Simulation summary

Crystal & Case & Method & Result \\
\hline
Si0.5Ge0.5(100)-(2×1), with one H on each dimer atom, then modified (added HCl: 1.6 per nm²) & recoil ejection of SiH2 from the surface, kick along the outward normal to the group SiH2 as a whole, which has 1 Si-Si and 1 Si-Ge bonds to the surface and whose Si lies 1.87 Å below the highest atom, 1.22 nm² cell at 0 K, one trajectory after a recoil of 5.673 eV & r2SCAN molecular dynamics & force pulling the SiH2 back (at 182.15 fs) 0.03 eV/Å \\
Si(100)-(2×1), with one H on each dimer atom, then modified (added HCl: 0.8 per nm²) & recoil ejection of SiH2 from the surface, kick along the outward normal to the group SiH2 as a whole, which has 2 Si-Si bonds to the surface and whose Si lies 1.78 Å below the highest atom, 1.18 nm² cell at 0 K, one trajectory after a recoil of 6.438 eV & r2SCAN molecular dynamics & force pulling the SiH2 back (at 220.36 fs) 0.02 eV/Å \\